Calculated properties

crystal  space group  method  electron density-of-states effective mass (HSE06) [m₀]
BaGa2B2O7  Cmcm, no. 63  HSE06 with spin-orbit coupling where it matters, at 300 K  0.44
In3TaO7  P-1, no. 2  HSE06 with spin-orbit coupling where it matters, at 300 K  0.31